DFT results

Within r2SCAN+rVV10, CCl$_2$Sc$_2$ (R$\bar{3}$m) is found to have a barrier to sliding of 1.03 meV/Å² and a barrier to sliding, at the harder gap if there are two of 1.03 meV/Å².
the Y-Cu-Al compound YCu$_4$Al$_8$ (I4/mmm) was studied in r2SCAN, where its volume equals 15.0 Å³ per atom.